DFT results

- ZrNb2N3 (P-6m2), S substituting for N (site 1 of 3), 1 in 24: PBEsol density of states within about 0.4 eV of the Fermi energy 0.309 states/eV per atom
- Ni4AuIn (F-43m), Sn substituting for Au, 1 in 4: r2SCAN+SOC (remark: not the ground state; doubtful) density of states within about 0.4 eV of the Fermi energy 1.018 states/eV per atom
- Al1 Mo1 Ta1 W1 (No. 139): EAM (force field) (remark: doubtful: it relaxed to a cell whose proportions differ from the given one's by over 8%) Voigt–Reuss–Hill shear modulus 73.34 GPa, polycrystalline Young's modulus (Hill) 193.4 GPa, maximum zone-centre vibrational frequency of the computational cell 266.3 cm^-1, ν (Hill average) 0.319, speed of sound (longitudinal, polycrystalline) 4.768 km s⁻¹, transverse sound velocity vt of the polycrystalline aggregate 2.461 km s⁻¹
- Au1 Pd1 Ti1 (No. 107), (100) facet, thickness t = 8.3 Å: r2SCAN+SOC vacuum work function 4.25 eV
- Cu1 Nb3 Ru4 (No. 139), (100) facet, thickness t = 4.4 Å: PBEsol surface energy per unit area 2.43 J m⁻²
- Cu1 Pt1 Zr4 (No. 123), (110) facet, thickness t = 4.6 Å: HSE06 (remark: doubtful: it includes the strain energy of another functional's geometry) surface energy per unit area 1.75 J m⁻²
- FePd6Zn5 (C2/m), (100) surface, 13.0 Å film: r2SCAN density of states within about 0.2 eV of the Fermi energy 0.381 states/eV per atom, spin polarization near EF -31.55 %, highest spin magnetic moment among all atomic sites 3.386 μ_B
- Ag6Al (R-3): EAM (force field) volume 16.9 Å³ per atom
- Au1 Ca3 Ge2 In3 (No. 189), (101̄0) facet, thickness t = 12.7 Å: r2SCAN surface energy per unit area 0.84 J m⁻²
- Cl6 Cs2 Na1 Ti1 (No. 225): r2SCAN highest spin magnetic moment among all atomic sites 0.885 μ_B
- Br2 Cl2 Cs2 Pb1 (No. 139), (100) facet, thickness t = 14.0 Å: HISS calculated band gap Eg 3.89 eV
- Al1 Ga1 Hf1 (No. 129), (100) facet, thickness t = 3.8 Å: r2SCAN calculated band gap Eg 0.00 eV